formula  system  method  remark  average length of the stretching bonds [Å]
low-cristobalite SiO₂(101) (single-silanol coverage: 4.9 nm⁻²)  band of the Si-O stretch of OH bonded to Si (mixed with the bend of OH bonded to Si; the lower in wavenumber of 2 such; one mode per cell) at the reacting site after the step Hf-O-H* + SiH3(NiPr2) → Hf-O-SiH3* + HNiPr2 (earlier: HfCl4 binds at O-H and loses Cl as HCl, then H2O replaces the grafted group's Cl with OH, releasing HCl (three times)), slab model with a cell area of 1.6 nm²  rev-vdW-DF2  the product may have lower forms  1.629